First-principles data

## α-quartz SiO2(0001) with 9.7 geminal silanols per nm², surface O atom (bonded to Si, and to Al of the adsorbate; accepting an H bond from O; 0.2 Å below the adsorbate-free surface's top heavy atom) beside the adsorbed product of the step O-H* + AlMe3 → O-AlMe2* + CH4, coverage 0.70 per nm²
r²SCAN on r²SCAN+rVV10 geometries results
remark: the product may have lower forms
net Bader charge of the oxygen atom in the ground state: -1.63 e
Bader charge of O with the core hole (hole charge included): -0.91 e